Calculated properties

Mo3NbS8 (space group P-6m2) was studied in DFT (LDA), where its formation energy equals -1.2 eV/atom.
Within PBE+U, orthorhombic EuRhAl$_4$ (space group Pmma) is found to have a formation energy of -0.6 eV/atom.
Within rev-vdW-DF2, trigonal TaV$_2$C$_2$Si (space group P3m1) (remark: doubtful: it includes the strain energy of another functional's geometry) is found to have a formation energy of -0.6 eV/atom.
Within DFT (LDA), AuTlCl4 (space group C2/m) (remark: doubtful: it includes the strain energy of another functional's geometry) is found to have a formation energy of -0.7 eV/atom.
rhombohedral GdNb$_6$PbSn$_4$ (space group R$\bar{3}$m) was studied in PBE+U, where its formation energy equals -0.2 eV/atom.
Within rev-vdW-DF2, CrSBr (space group Pmmn) (spins ferromagnetic) is found to have a formation energy of -0.9 eV/atom.
Within DFT (r2SCAN), rhombohedral InAlO$_3$ (space group R32) is found to have a formation energy of -2.5 eV/atom.
monoclinic Ir$_2$Ni$_2$SiGe$_3$ (space group Pm) was studied in DFT (r2SCAN) (remark: doubtful: it includes the strain energy of another functional's geometry), where its formation energy equals -0.4 eV/atom.
LiSi2 (space group I4/mcm) was studied in PET-OMat-S (machine-learned potential), where its formation energy equals 0.3 eV/atom.
Within PBE+D3(BJ), MgSiP2 (space group R-3m) (remark: doubtful: it includes the strain energy of another functional's geometry) is found to have a formation energy of -0.3 eV/atom.
Within DFT (PBE), orthorhombic PdCoGe$_2$ (space group Pmn2$_1$) is found to have a formation energy of -0.2 eV/atom.
rhombohedral NaSbOSe (space group R3m) was studied in SevenNet-0 (machine-learned potential), where its formation energy equals -0.8 eV/atom.
rhombohedral BiFe$_2$AlO$_6$ (space group R3) was studied in DFT (PBE), where its formation energy equals -1.6 eV/atom.
Within PET-OMAD-S+D3(BJ) (machine-learned potential), tetragonal CsNaPdI$_2$Br$_4$ (space group I$\bar{4}$m2) is found to have a formation energy of -1.1 eV/atom.
Within DFT (PBE), monoclinic Ca$_4$PVS$_8$ (space group C2/m) is found to have a formation energy of -1.2 eV/atom.
rhombohedral Mn$_2$PdCdSb$_2$ (space group R3m) was studied in PET-OMat-S (machine-learned potential) (remark: not the ground state), where its formation energy equals 0.1 eV/atom.
trigonal CdHgBe$_2$Te$_4$ (space group P3m1) was studied in PET-OMat-S (machine-learned potential), where its formation energy equals -0.2 eV/atom.
orthorhombic CaZn$_3$Se$_4$ (space group Amm2) was studied in MACE-MPA-0 (machine-learned potential), where its formation energy equals -0.9 eV/atom.
A sheet of SnSe2 was studied in DFT (LDA), where its formation energy equals -0.3 eV/atom.
Within DFT (PBE), SrCaBi (space group I4/mmm) is found to have a formation energy of -0.7 eV/atom.
Ag3Cu2NiSb2 (space group Amm2) was studied in DFT (PBEsol), where its formation energy equals 0.1 eV/atom.
tetragonal lanthanum tantalate (space group P$\bar{4}$m2) was studied in BLYP (remark: doubtful: it includes the strain energy of another functional's geometry), where its formation energy equals -3.0 eV/atom.
rock-salt lead selenide (space group Fm$\bar{3}$m) was studied in rev-vdW-DF2, where its formation energy equals -0.6 eV/atom. Experimentally, PbSe (Fm-3m) has a formation enthalpy of -102.9 kJ/mol (298 K).
SmSbTe (space group P4/nmm) was studied in MACE-MPA-0 (machine-learned potential), where its formation energy equals -1.2 eV/atom.
Within DFT (PBE), K2Ca2AsSb (space group P4mm) is found to have a formation energy of -0.8 eV/atom.
rhombohedral Zn$_2$SbBr (space group R$\bar{3}$m) was studied in MACE-MPA-0 (machine-learned potential), where its formation energy equals -0.2 eV/atom.
Within DFT (PBEsol), rhombohedral BAlAsSb (space group R3m) is found to have a formation energy of 0.1 eV/atom.
Within DFT (r2SCAN), rhombohedral ScIn$_3$O$_6$ (space group R3) (remark: doubtful: it includes the strain energy of another functional's geometry) is found to have a formation energy of -2.3 eV/atom.
Within DFT (PBE), Cd5Se2Te3 (space group Cm) (remark: doubtful: it includes the strain energy of another functional's geometry) is found to have a formation energy of -0.5 eV/atom.
Within DFT (r2SCAN), rhombohedral MnRu$_3$ (space group R$\bar{3}$m) (remark: not the ground state; doubtful: it includes the strain energy of another functional's geometry) is found to have a formation energy of 0.3 eV/atom.
rhombohedral Mg$_4$Cd$_3$O$_7$ (space group R$\bar{3}$m) was studied in SevenNet-l3i5 (machine-learned potential), where its formation energy equals -1.9 eV/atom.
Within PET-OMat-S (machine-learned potential), trigonal GaBP$_2$ (space group P3m1) is found to have a formation energy of -0.1 eV/atom.